DFT results

When hexagonal AcPdGe (P-6m2, hexagonal) is calculated with r²SCAN, the total magnetic moment per atom is 0.00 μ_B/atom.
When Li2Th(CN2)3 (P6322) is calculated with r²SCAN, the total magnetic moment per atom is 0.00 μ_B/atom.
When orthorhombic MgCuP (Pnma, orthorhombic) is calculated with r²SCAN, the total magnetic moment per atom is 0.00 μ_B/atom.
When rhombohedral ordered Rb0.75Na0.25F (R-3m, rhombohedral) is calculated with r²SCAN, the total magnetic moment per atom is 0.00 μ_B/atom.
When orthorhombic Rb2CdGe4 (Imm2, orthorhombic) is calculated with r²SCAN+rVV10, the total magnetic moment per atom is 0.00 μ_B/atom.
When Ca(N3)2 (Fddd) is calculated with HSE, the total magnetic moment per atom is 0.00 μ_B/atom.
We ran r²SCAN on tetragonal PbScO2F (P4mm, tetragonal) and found that its total magnetic moment per atom is 0.00 μ_B/atom.
When cubic perovskite CsHgF3 is calculated with r²SCAN+rVV10, the total magnetic moment per atom is 0.00 μ_B/atom.